Simulation summary

Calculations on an isolated sheet of MoAsF [R3m] (layer count 2) with DFT (LDA) yield a calculated E_g of 0.5 eV. Calculations on neutral Hf on the Cu site in MoSi2-type Hf2Cu ((001)-oriented, in-plane biaxial strain of -1%, supercell size 27 atoms) with DFT-r2SCAN yield a DOS near E_F (about ±0.4 eV) of 0.726 states/eV per atom.